Calculated properties

At the PET-MAD-S 1.6 (machine-learned potential) level, Nb5Ir [C2/m] shows a shear modulus (Hill average) of 47.18 GPa, a Young's modulus (Hill average) of 127.8 GPa, a Poisson's ratio (Hill average) of 0.355, a longitudinal speed of sound in a polycrystal of 4.477 km/s, a transverse speed of sound in a polycrystal of 2.124 km/s and an elastic Debye temperature of 274.7 K.